DFT results

1. dititanium nitride (Ti₂N) in P4₂/mnm, Cd on the Ti site (Cd_Ti): r²SCAN atomic magnetic moment of cadmium 0 μ_B, defect relaxation volume 6.0 Å^3, nearest Cd–N separation 2.23 angstrom